Q: What does ωB97X-D3(BJ) give for HfF$_4$ + SiH$_2$ → Hf(SiH$_2$F)F$_3$ (insertion, gas phase)?
A: The length of the reacting Hf–F bond in the first reactant is 1.90 angstrom, the Mayer bond index for the Hf-F bond that reacts in the first reactant is 0.98 and the Hirshfeld charge of Hf in the first reactant is 1.07 e.